Calculations on the gas-phase ligand exchange HfF4 + Al(N(CH3)2)3 → Hf(N(CH3)2)F3 + Al(N(CH3)2)2F with ωB97X-D3(BJ) yield a r(Hf–F) of the reacting bond in the first reactant of 1.90 angstrom, a BO_Mayer(Hf–F) of the reacting bond in reactant 1 of 0.98, a net charge on the Hf atom in reactant 1 by Hirshfeld partitioning of 1.07 e, an Al–N bond length (reacting bond, second reactant) of 1.78 angstrom, a Mayer bond index for the Al-N bond that reacts in the second reactant of 1.11 and a Hirshfeld charge at the Al center of the second reactant of 0.58 e.

Calculations on the reaction HfF₄(g) + Si₂Cl₆(g) → Hf(SiCl₃)F₃(g) + SiCl₃F(g) with ωB97X-D3(BJ) yield a r(Hf–F) of the reacting bond in the first reactant of 1.90 angstrom, a BO_Mayer(Hf–F) of the reacting bond in reactant 1 of 0.98, a net charge on the Hf atom in reactant 1 by Hirshfeld partitioning of 1.07 e, a second-reactant Si-Si bond length for the bond that reacts of 2.31 angstrom, an order of the reacting silicon-silicon bond in the second reactant from Mayer analysis of 0.90 and a Si Hirshfeld charge (reaction site, second reactant) of 0.24 e.